Calculated properties

PBE0-D3(BJ) on r²SCAN+rVV10 geometries predicts that the reaction Al-O + HCl → Al-Cl + H-O of one molecule with one Al-O bond in LaAlO3 with an amorphous structure (single site picked for low TS energy, d(Al–O) = 1.74 Å, attacked Al coordination 4 O, leaving O coordination 2 Al + 1 La, angles to the bond at that O = 114°, 139°) (remark: the same calculation in r2SCAN+rVV10 missed its lab check on reaction energies; a learned potential made the glass; other bonds change too; the search is unsure in glasses with a metal; the molecule falls apart with no barrier; the attacked bond doesn't fully break) has a reaction energy relative to the gas-phase molecule and the pristine glass (negative = exothermic) of -1.00 eV.
r2SCAN predicts that an In atom (bonded to 4 O; 2.78 Å from the defect) at interstitial H (charge -1; as H on metal; nearest metals In at 1.9 Å, In at 2.8 Å, In at 2.8 Å, In at 3.1 Å and In at 3.5 Å) in glassy In2O3 (remark: such values missed their lab check, which had only other elements; a learned potential made the glass; usually not the lowest form at this charge; the sign means little, as η is near 1) has a ¹¹⁵In quadrupolar coupling constant C_Q of -289 MHz and an EFG tensor asymmetry of 0.90.
B3LYP-D4/C-PCM gives the intermediate in the aqueous cleavage of the Si-O bond of Si(OH)3-OGe(OH)3 (a cluster model of SiGe's oxide) by HO2⁻ (keeping its O-O bond) (3 further explicit waters, etchant at 1 mol/L, associative path; at this point: adduct) a Si-O bond distance (bond to the leaving group) of 1.678 angstrom.
PBEsol ΔSCF on r²SCAN+rVV10 geometries gives a C atom (in CH2; bonded to 2 H, and to 3 Ta of the surface) of reacted SiMe3(NMe2) (split into C4H12NSi (on Ta), CH2 (on Ta) and H (on Ta)) on bare θ-TaN(0001), ending in Ta (areal coverage of 1.12 per square nanometer) (remark: its lab check passed, but had no case like this; the surface is metastable, as it has a lower form; other products may be lower) an EB(C 1s) (EF = 0, calibrated to one experimental line) of 283.50 eV.
r²SCAN+rVV10 gives the reaction As-Se + H2 → As-H + H-Se of one molecule with one As-Se bond in amorphous As2Se3 (at one 2.67 Å bond picked for a low transition state, with the attacked As bonded to 3 Se, and the leaving Se to 2 As at an angle of 108° to the bond) (remark: not checked against measurements; a learned potential made the glass) an E(pre-reaction complex) − E(empty glass) − E(free molecule) of 0.30 eV.
r²SCAN+rVV10 predicts that the band of the bend of OH bonded to Si (mixed with the Si-O stretch of OH bonded to Si; motion of the slab's own bonds; one mode per cell) at the reacting site after the step Hf-O-H* + SiMe3(NMe2) → Hf-O-SiMe3* + HNMe2 (earlier: HfCl4 binds at O-H and loses Cl as HCl, then H2O replaces the grafted group's Cl with OH, releasing HCl (three times)) on (101)-oriented alpha-cristobalite SiO2 with 4.9 Q3 Si-OH surface sites per nm² (simulation cell of 1.6 nm²) (remark: such values missed their lab check in r2SCAN+rVV10; the product may have lower forms) has a harmonic vibrational wavenumber ν̃ of 1029 cm⁻¹.
HSE06 on r²SCAN geometries gives an O atom (bonded to 3 In; 3.53 Å from the defect) at interstitial H (charge +1; as a hydroxyl; nearest metals Zn at 2.5 Å, In at 2.6 Å, In at 2.7 Å, In at 2.9 Å and In at 3.1 Å) in amorphous In-Zn oxide (In:Zn = 5:1) (remark: such values missed their lab check; a learned potential made the glass) a C_Q(¹⁷O) of 3.39 MHz.
r²SCAN+rVV10//rev-vdW-DF2 predicts that F transfer to the surface (TaF5* → TaF4* + F*) on the Al-terminated Al3Ta(110) slab with a preadsorbed I layer of 2.9 atoms nm⁻² (A = 1.4 nm²) (remark: the same calculation in rev-vdW-DF2 missed its lab check on clean surfaces' barriers) has a transition-state energy relative to the separately adsorbed products of 0.13 eV, a transition-state level on the energy profile, with the gas-phase reactant as zero of -2.34 eV and a difference in gas-referenced transition-state energy between the covered and clean surfaces (covered − clean) of 0.08 eV.
r²SCAN with a full core hole gives an O atom (of a hydroxyl; neighbours Ga at 2.00 Å (which has 5 O), In at 2.22 Å (6 O), In at 2.32 Å (5 O); H at 0.991 Å; 0.99 Å from the defect) at interstitial H (charge +1; as a hydroxyl; nearest metals Ga at 2.5 Å, Ga at 2.6 Å, In at 2.8 Å, Ga at 2.8 Å and In at 2.9 Å) in In-Ga-O in the amorphous phase (In:Ga at. ratio 1:5) (broadening of 1 eV, energy axis shifted so the ZnO peak matches experiment) (remark: not checked against measurements; a learned potential made the glass) an absolute height of the 1st of 3 peaks in the oxygen K-edge absorption spectrum of 0.82 Mb, a X-ray absorption cross-section σ at the 2nd of 3 O K-edge peaks of 1.18 Mb and an O K-edge XANES intensity at the top of peak 3 of 3 (as a cross section) of 1.35 Mb.
r²SCAN on r²SCAN+rVV10 geometries gives an F atom (bonded to Ti of the surface; accepting an H bond from N; one of 2 alike) of reacted SF6 (split into F4S (with no bond to the surface) and 2 × F (on Ti)) on TiN(111) with a complete NH monolayer at the would-be N positions (areal coverage of 1.08 per square nanometer) (remark: an idealized termination; other products may be lower) a ground-state QTAIM charge of F of -0.72 e, a Q_Bader of F (final state, incl. core-hole charge) of -0.02 e, a gain in QTAIM electron population of the adsorbate due to the core hole (exaggerates the charge transfer) of 0.47 and a range of initial-state F 1s core-level shifts among like atoms (max − min) of 0.06 eV.
r²SCAN+rVV10 gives the etch step CCl4(g) → CCl3 (near the surface, with no covalent bond to it) + Cl (on 1 Sn), where the CCl3 is held as a cation (CCl4 breaking its C-Cl bond) on bare rutile SnO2(110) (1.29 nm² cell) (remark: sensitive to the slab's thickness; the product is barely a minimum) an outward dipole moment of the cell with the products adsorbed, relative to the unreacted surface of 1.36 e Å.
rev-vdW-DF2 gives the reaction RuH2(PF3)* → RuH(PF3)* + H* on Al/Ru-terminated RuAl(110) a Ru-H bond length in the transition state (breaking bond) of 2.30 angstrom, a magnitude of the imaginary vibrational wavenumber at the saddle point, slab kept rigid of 436 cm⁻¹, a net adsorbate charge at the transition state from Bader analysis of -0.77 e and a ZPE correction to Ea,fwd of -0.05 eV.
r²SCAN on r²SCAN+rVV10 geometries predicts that the reaction In-O + HCl → In-Cl + H-O of one molecule with one In-O bond in amorphous InGaZnO4 (at one 2.09 Å bond picked for a low transition state and for a low product, with the attacked In bonded to 5 O, and the leaving O to 1 Zn and 2 In at angles of 93° and 132° to the bond) (remark: the same calculation in r2SCAN+rVV10 missed its lab check on reaction energies; a learned potential made the glass; other bonds change too; the search is unsure in glasses with a metal; the molecule falls apart with no barrier; includes a lasting rearrangement of the glass) has a reaction energy relative to the gas-phase molecule and the pristine glass (negative = exothermic) of -0.24 eV.
r²SCAN+rVV10 gives the band of the skeletal bend at Si bonded to three C and three Ru (mixed with the symmetric Ru-Si stretch of Si bonded to three C and three Ru; Ru-C stretch of CH3 bonded to Ru and Si; one mode per cell) at the reacting site before the step SiMe3* → SiMe2* + Me* (earlier: SiMe3(NMe2) dissociates at its bond to NMe2) on clean Ru(0001) (simulation cell of 1.0 nm²) a band composition (share of the assigned motion) of 27 %.
TASK on r²SCAN geometries predicts that N-doped ZnTe (F-43m, 5.6×10²⁰ cm⁻³, 3.12% of Te sites substituted) (non-SOC calculation, ordered array of charge-neutral dopants, undoped r2SCAN+rVV10 cell parameters) (remark: not checked against measurements) has a p/NA of 1.
r2SCAN gives an O atom (bonded to 3 Ga; 3.36 Å from the defect) at interstitial H (charge -1; as a hydroxyl; nearest metals Ga at 2.4 Å, Ga at 2.5 Å, Ga at 2.6 Å, Ga at 2.6 Å and Ga at 2.9 Å) in glassy Ga2O3 (remark: such values missed their lab check; a learned potential made the glass; metals trap two of the electrons; includes a lasting rearrangement of the glass) a C_Q(¹⁷O) of 4.67 MHz and an EFG tensor asymmetry of 0.59.